Calculated properties

HfIrCuIn (F-43m) was studied in PBEsol, where its lowest zone-center optical phonon frequency (negative if imaginary) equals 94.96 cm⁻¹.